When a hexagonal wurtzite AlN(0001) slab between the V-terminated (111) surfaces of two VN electrodes shorted together (8 cation planes thick, rock-salt VN strained to fit the film, abrupt single-domain model, planes counted from the interface that the polarization points away from) is calculated with r2SCAN+rVV10 (remark: not checked against measurements; the electrode is strained by up to 5.6%; an electrode reconstructed), the average atoms-in-molecules (AIM) charge per cation in cation layer 1 is 2.38 e, the average atoms-in-molecules (AIM) charge per cation in cation layer 2 is 2.40 e, the average atoms-in-molecules (AIM) charge per cation in cation layer 3 is 2.40 e, the average atoms-in-molecules (AIM) charge per cation in cation layer 4 is 2.40 e, the average atoms-in-molecules (AIM) charge per cation in cation layer 5 is 2.40 e and the average atoms-in-molecules (AIM) charge per cation in cation layer 6 is 2.40 e.

When a shorted capacitor of tetragonal (P4mm) KNbO3 (001) between Rh-ended RhAl(001) electrodes (17 cation planes thick, ending in NbO2, CsCl-type RhAl strained to fit the film, abrupt single-domain model, planes counted from the interface that the polarization points away from) is calculated with r2SCAN+rVV10 (remark: not checked against measurements; the electrode is strained by up to 5.6%), the average atoms-in-molecules (AIM) charge per cation in cation layer 1 is 2.61 e, the average atoms-in-molecules (AIM) charge per cation in cation layer 2 is 0.83 e, the average atoms-in-molecules (AIM) charge per cation in cation layer 3 is 2.85 e, the average atoms-in-molecules (AIM) charge per cation in cation layer 4 is 0.83 e, the average atoms-in-molecules (AIM) charge per cation in cation layer 5 is 2.85 e and the average atoms-in-molecules (AIM) charge per cation in cation layer 6 is 0.83 e.

We ran r2SCAN+rVV10 on a short-circuited Ir(110)/Hf0.5Zr0.5O2(001)/Ir(110) capacitor with a polar Pca2_1 film (8 cation planes thick, ordered alloy, fcc Ir strained to fit the film, abrupt single-domain model, polarization counted from cubic fluorite, polarized from bottom to top, with one O vacancy in the outermost layer at the top interface, one per 79 Å², neutral cell, planes counted from the interface that the polarization points away from) (remark: not checked against measurements) and found that its average atoms-in-molecules (AIM) charge per cation in cation layer 1 is 2.60 e, its average atoms-in-molecules (AIM) charge per cation in cation layer 2 is 2.67 e, its average atoms-in-molecules (AIM) charge per cation in cation layer 3 is 2.67 e, its average atoms-in-molecules (AIM) charge per cation in cation layer 4 is 2.67 e, its average atoms-in-molecules (AIM) charge per cation in cation layer 5 is 2.67 e and its average atoms-in-molecules (AIM) charge per cation in cation layer 6 is 2.67 e.

We ran r2SCAN+rVV10 on a shorted capacitor of polar (Pca21) Hf0.5Zr0.5O2 (111) between Ru(0001) electrodes (6 cation planes thick, ordered alloy, hcp Ru strained to fit the film, abrupt single-domain model, polarization counted from cubic fluorite, polarized from bottom to top, with one added O atom in the bottom electrode, one per 45 Å², neutral cell, planes counted from the interface that the polarization points away from) (remark: not checked against measurements) and found that its average atoms-in-molecules (AIM) charge per cation in cation layer 1 is 2.59 e, its average atoms-in-molecules (AIM) charge per cation in cation layer 2 is 2.67 e, its average atoms-in-molecules (AIM) charge per cation in cation layer 3 is 2.67 e, its average atoms-in-molecules (AIM) charge per cation in cation layer 4 is 2.67 e, its average atoms-in-molecules (AIM) charge per cation in cation layer 5 is 2.67 e and its average atoms-in-molecules (AIM) charge per cation in cation layer 6 is 2.52 e.

When a zero-bias junction of FE Hf0.5Zr0.5O2(001) (Pca2_1) with N-terminated TaN(111) on both sides (8 cation planes thick, ordered alloy, rock-salt TaN strained to fit the film, abrupt single-domain model, polarization counted from cubic fluorite, polarity named as it started, planes counted from the interface that the polarization points away from) is calculated with r2SCAN+rVV10 (remark: not checked against measurements; the film didn't stay uniform, so its phase and any polarization are only the starting ones; an electrode reconstructed), the average atoms-in-molecules (AIM) charge per cation in cation layer 1 is 2.63 e, the average atoms-in-molecules (AIM) charge per cation in cation layer 2 is 2.67 e, the average atoms-in-molecules (AIM) charge per cation in cation layer 3 is 2.67 e, the average atoms-in-molecules (AIM) charge per cation in cation layer 4 is 2.67 e, the average atoms-in-molecules (AIM) charge per cation in cation layer 5 is 2.67 e and the average atoms-in-molecules (AIM) charge per cation in cation layer 6 is 2.67 e.

We ran r2SCAN+rVV10 on a short-circuited metal-ferroelectric-metal capacitor with (001)-oriented Pca21 HfO2 and IrAl(110) electrodes (8 cation planes thick, CsCl-type IrAl strained to fit the film, abrupt single-domain model, polarization counted from cubic fluorite, planes counted from the interface that the polarization points away from) (remark: not checked against measurements) and found that its average atoms-in-molecules (AIM) charge per cation in cation layer 1 is 2.53 e, its average atoms-in-molecules (AIM) charge per cation in cation layer 2 is 2.65 e, its average atoms-in-molecules (AIM) charge per cation in cation layer 3 is 2.65 e, its average atoms-in-molecules (AIM) charge per cation in cation layer 4 is 2.66 e, its average atoms-in-molecules (AIM) charge per cation in cation layer 5 is 2.66 e and its average atoms-in-molecules (AIM) charge per cation in cation layer 6 is 2.66 e.

When a wurtzite AlN(0001) thin film sandwiched between IrAl(110) electrodes under short-circuit conditions (8 cation planes thick, CsCl-type IrAl strained to fit the film, abrupt single-domain model, polarized from bottom to top, with one N moved from the film's outermost layer into the electrode at the bottom interface, one per 83 Å², neutral cell, planes counted from the interface that the polarization points away from) is calculated with r2SCAN+rVV10 (remark: not checked against measurements; the electrode is strained by up to 5.8%; an electrode reconstructed), the average atoms-in-molecules (AIM) charge per cation in cation layer 1 is 2.36 e, the average atoms-in-molecules (AIM) charge per cation in cation layer 2 is 2.40 e, the average atoms-in-molecules (AIM) charge per cation in cation layer 3 is 2.40 e, the average atoms-in-molecules (AIM) charge per cation in cation layer 4 is 2.40 e, the average atoms-in-molecules (AIM) charge per cation in cation layer 5 is 2.40 e and the average atoms-in-molecules (AIM) charge per cation in cation layer 6 is 2.40 e.

We ran r2SCAN+rVV10 on a shorted MIM capacitor with a wurtzite Al0.67Sc0.33N(0001) dielectric and Cu(111) electrodes (8 cation planes thick, ordered alloy with zigzag chains of the rarer cation, fcc Cu strained to fit the film, abrupt single-domain model, planes counted from the interface that the polarization points away from) (remark: not checked against measurements) and found that its average atoms-in-molecules (AIM) charge per cation in cation layer 1 is 2.22 e, its average atoms-in-molecules (AIM) charge per cation in cation layer 2 is 2.24 e, its average atoms-in-molecules (AIM) charge per cation in cation layer 3 is 2.24 e, its average atoms-in-molecules (AIM) charge per cation in cation layer 4 is 2.24 e, its average atoms-in-molecules (AIM) charge per cation in cation layer 5 is 2.24 e and its average atoms-in-molecules (AIM) charge per cation in cation layer 6 is 2.24 e.

When a hexagonal wurtzite Al0.67Sc0.33N(0001) slab between the Ti-terminated (111) surfaces of two TiC electrodes shorted together (8 cation planes thick, ordered alloy with zigzag chains of the rarer cation, rock-salt TiC strained to fit the film, abrupt single-domain model, planes counted from the interface that the polarization points away from) is calculated with r2SCAN+rVV10 (remark: not checked against measurements; the electrode is strained by up to 7.1%), the average atoms-in-molecules (AIM) charge per cation in cation layer 1 is 2.19 e, the average atoms-in-molecules (AIM) charge per cation in cation layer 2 is 2.22 e, the average atoms-in-molecules (AIM) charge per cation in cation layer 3 is 2.23 e, the average atoms-in-molecules (AIM) charge per cation in cation layer 4 is 2.23 e, the average atoms-in-molecules (AIM) charge per cation in cation layer 5 is 2.23 e and the average atoms-in-molecules (AIM) charge per cation in cation layer 6 is 2.22 e.

We ran r2SCAN+rVV10 on a T-phase (P4mm) BaTiO3 (001) layer between two grounded Pt (001) contacts (17 cation planes thick, ending in BaO, at -2% biaxial strain, fcc Pt strained to fit the film, abrupt single-domain model, planes counted from the interface that the polarization points away from) (remark: not checked against measurements) and found that its average atoms-in-molecules (AIM) charge per cation in cation layer 1 is 1.51 e, its average atoms-in-molecules (AIM) charge per cation in cation layer 2 is 2.25 e, its average atoms-in-molecules (AIM) charge per cation in cation layer 3 is 1.56 e, its average atoms-in-molecules (AIM) charge per cation in cation layer 4 is 2.27 e, its average atoms-in-molecules (AIM) charge per cation in cation layer 5 is 1.56 e and its average atoms-in-molecules (AIM) charge per cation in cation layer 6 is 2.27 e.

When a P4mm PbZr0.5Ti0.5O3(001) slab between two SrO-terminated SrMoO3(001) electrodes held at the same potential (17 cation planes thick, ending in (Zr,Ti)O2, ordered alloy, cubic perovskite SrMoO3 strained to fit the film, abrupt single-domain model, planes counted from the interface that the polarization points away from) is calculated with r2SCAN+rVV10 (remark: not checked against measurements), the average atoms-in-molecules (AIM) charge per cation in cation layer 1 is 2.45 e, the average atoms-in-molecules (AIM) charge per cation in cation layer 2 is 1.40 e, the average atoms-in-molecules (AIM) charge per cation in cation layer 3 is 2.47 e, the average atoms-in-molecules (AIM) charge per cation in cation layer 4 is 1.40 e, the average atoms-in-molecules (AIM) charge per cation in cation layer 5 is 2.47 e and the average atoms-in-molecules (AIM) charge per cation in cation layer 6 is 1.40 e.

When a shorted MIM capacitor with a wurtzite Al0.67Sc0.33N(0001) dielectric and Al(111) electrodes (6 cation planes thick, ordered alloy with zigzag chains of the rarer cation, fcc Al strained to fit the film, abrupt single-domain model, planes counted from the interface that the polarization points away from) is calculated with r2SCAN+rVV10 (remark: not checked against measurements; an electrode reconstructed), the average atoms-in-molecules (AIM) charge per cation in cation layer 1 is 2.22 e, the average atoms-in-molecules (AIM) charge per cation in cation layer 2 is 2.23 e, the average atoms-in-molecules (AIM) charge per cation in cation layer 3 is 2.22 e, the average atoms-in-molecules (AIM) charge per cation in cation layer 4 is 2.23 e, the average atoms-in-molecules (AIM) charge per cation in cation layer 5 is 2.23 e and the average atoms-in-molecules (AIM) charge per cation in cation layer 6 is 2.05 e.

We ran r2SCAN+rVV10 on a shorted capacitor of tetragonal (P4mm) BaTiO3 (001) between IrO2-ended SrIrO3(001) electrodes (17 cation planes thick, ending in BaO, cubic perovskite SrIrO3 strained to fit the film, abrupt single-domain model, planes counted from the interface that the polarization points away from) (remark: not checked against measurements) and found that its average atoms-in-molecules (AIM) charge per cation in cation layer 1 is 1.57 e, its average atoms-in-molecules (AIM) charge per cation in cation layer 2 is 2.30 e, its average atoms-in-molecules (AIM) charge per cation in cation layer 3 is 1.56 e, its average atoms-in-molecules (AIM) charge per cation in cation layer 4 is 2.30 e, its average atoms-in-molecules (AIM) charge per cation in cation layer 5 is 1.56 e and its average atoms-in-molecules (AIM) charge per cation in cation layer 6 is 2.30 e.

We ran r2SCAN+rVV10 on a shorted capacitor of monoclinic (P21/c) Hf0.5Zr0.5O2 (001) between Ti-ended TiN(111) electrodes (8 cation planes thick, ordered alloy, clamped to the polar phase's lattice, twofold axis a along the polar phase's long axis, rock-salt TiN strained to fit the film, abrupt single-domain model, planes counted from an interface, mean of both sides) (remark: not checked against measurements) and found that its average atoms-in-molecules (AIM) charge per cation in cation layer 1 is 1.98 e, its average atoms-in-molecules (AIM) charge per cation in cation layer 2 is 2.65 e, its average atoms-in-molecules (AIM) charge per cation in cation layer 3 is 2.66 e and its average atoms-in-molecules (AIM) charge per cation in cation layer 4 is 2.66 e.

When a T-phase (P4mm) PbTiO3 (001) layer between two grounded Pd (001) contacts (16 cation planes thick, ending in TiO2 below and PbO above, fcc Pd strained to fit the film, abrupt single-domain model, polarized toward the top interface, planes counted from the interface that the polarization points away from) is calculated with r2SCAN+rVV10 (remark: not checked against measurements), the average atoms-in-molecules (AIM) charge per cation in cation layer 1 is 2.23 e, the average atoms-in-molecules (AIM) charge per cation in cation layer 2 is 1.43 e, the average atoms-in-molecules (AIM) charge per cation in cation layer 3 is 2.29 e, the average atoms-in-molecules (AIM) charge per cation in cation layer 4 is 1.43 e, the average atoms-in-molecules (AIM) charge per cation in cation layer 5 is 2.29 e and the average atoms-in-molecules (AIM) charge per cation in cation layer 6 is 1.43 e.

We ran r2SCAN+rVV10 on a wurtzite-phase Al0.67Sc0.33N (0001) layer between two grounded Ru (0001) contacts (8 cation planes thick, ordered alloy with zigzag chains of the rarer cation, hcp Ru strained to fit the film, abrupt single-domain model, planes counted from the interface that the polarization points away from) (remark: not checked against measurements) and found that its average atoms-in-molecules (AIM) charge per cation in cation layer 1 is 2.20 e, its average atoms-in-molecules (AIM) charge per cation in cation layer 2 is 2.23 e, its average atoms-in-molecules (AIM) charge per cation in cation layer 3 is 2.23 e, its average atoms-in-molecules (AIM) charge per cation in cation layer 4 is 2.23 e, its average atoms-in-molecules (AIM) charge per cation in cation layer 5 is 2.23 e and its average atoms-in-molecules (AIM) charge per cation in cation layer 6 is 2.23 e.